First-principles data

PBEsol run on AlInMgO₄ [R3m, no. 160] (remark: without LO-TO splitting) finished: highest zone-center phonon = 704 cm-1